DFT results

| Formula | Symmetry | Method | Result |
|---|---|---|---|
| FePSe | P2_1/c | r2SCAN | elastic stiffness constant C11 327 GPa; elastic stiffness constant C12 55.7 GPa; elastic stiffness constant C13 54.5 GPa; elastic stiffness constant C22 382 GPa; elastic stiffness constant C23 43.4 GPa; elastic stiffness constant C33 340 GPa |
| La2Au2As3 | C2/m | r2SCAN | elastic stiffness constant C46 -5.0 GPa |